β-Ga2O3 (C2/m), Ca on Ga's site next to a vacancy of Ga, on the Ga site with 4 O neighbours at a mean 1.84 Å and the Ga site with 6 O neighbours at a mean 2.00 Å, net spin 2 μB at charge +2 and 1 μB at charge +1, in a metastable form at charge +2 and +1 by HSE06 hybrid DFT (remark: one charge is never the lowest (negative U); the same atoms are lower as another defect; may be a broken-symmetry spin state; such energies were too low in their lab check) -> classical (Franck-Condon) emission energy for radiative electron capture at charge +2 2.64 eV
alpha-Al2O3 (R-3c), Cu on Al's site, net spin 1 μB at charge +1 and 2 μB at charge 0 by r2SCAN meta-GGA (remark: such energies were too low in their lab check) -> classical (Franck-Condon) emission energy for radiative electron capture at charge +1 6.20 eV, vertical photoionization energy for hole emission from charge state +1 0.95 eV
monoclinic ZrO2 (P21/c), Ir on Zr's site, net spin 1 μB at charge -2 and 0 μB at charge -3 by DD-r2SCAN (remark: one charge is never the lowest (negative U); the host also self-traps holes; such values missed their lab check) -> vertical photoluminescence energy for hole capture at charge -3 3.51 eV, vertical photoionization energy for hole emission from charge state -2 5.37 eV
HfZrO₄ (Pc), C atom occupying an O lattice site (C(O)), at an O site coordinated by 1 Hf and 2 Zr (mean distance 2.11 Å), magnetic moment 0 μB in charge state 0 and 1 μB in charge state -1, metastable configuration in charge state -1 by DD-r2SCAN (remark: one charge is never the lowest (negative U); a lower electronic state was found; the host also self-traps holes; such values missed their lab check) -> vertical photoluminescence energy for hole capture at charge -1 1.93 eV